crystal & symmetry & method & states at the Fermi level [per eV per atom] \\
\hline
S5 Se1 Sn4 & C2/m & r²SCAN+rVV10 & 0.27 \\
Pd2 Se1 Te3 & C2/m & r²SCAN+rVV10 & 0.37 \\
Mg8Zr & I4/mmm & DFT-r2SCAN & 0.55 \\
Sc4Ga2O & I4/mmm & DFT-r2SCAN & 0.21 \\
CaCoIr intermetallic & Imma & DFT-r2SCAN & 0.57 \\
Er2Ni2In & Cmmm & DFT-r2SCAN & 0.49 \\
Ba4PtCu3 & Pmm2 & DFT-r2SCAN & 0.74 \\
As1 O1 Pu1 Se2 & Pccm & DFT-r2SCAN & 0.50 \\
Ba$_{2}$SrGa$_{2}$Al$_{3}$ intermetallic & P6$_{3}$/mmc & DFT-r2SCAN & 0.46 \\
ZrPd3Au2 & Cmmm & DFT-r2SCAN & 0.32 \\
AgIn$_{4}$ intermetallic & I4/m & DFT-r2SCAN & 0.42 \\
strontium hafnium selenide SrHf$_{4}$Se$_{8}$ & R$\bar{3}$m & r²SCAN+rVV10 & 0.32 \\
LiMgPd$_{2}$Al$_{2}$ intermetallic & P$\bar{3}$m1 & DFT-r2SCAN & 0.24 \\
ruthenium aluminum silicide Ru$_{5}$AlSi$_{4}$ & P4/mmm & DFT-r2SCAN & 0.17 \\
Ti2RuAl & P4/mmm & DFT-r2SCAN & 0.69 \\
Rh6BSb2 & C2/m & DFT-r2SCAN & 0.70 \\